DFT results

PBEsol gives TlScF6 (space group R-3) (+3.6% uniaxial strain along [0001]) (remark: doubtful: two programs disagree under PBEsol) a lowest Γ-point phonon frequency excluding acoustic modes (imaginary reported as negative) of 85.20 cm^-1 and a double refraction (n_e − n_o) of 0.045.
r2SCAN+rVV10 predicts that Heusler TiNi₂In has a mean atomic volume of 13.8 Å³/atom.
PBEsol predicts that SrScF₅ (space group No. 2) has a ρ of 3.571 g/cc, an average distance from each atom to its closest neighbor of 2.107 angstrom, an a-axis lattice constant of 3.335 angstrom, a unit cell dimension b of 4.474 angstrom, a length of lattice vector c of 7.548 angstrom and an average Sc-site bond length (4 nearest neighbors) of 2.021 angstrom.
r2SCAN+rVV10 predicts that SnWS₄ (space group No. 8) has a mean atomic volume of 20.9 Å³/atom.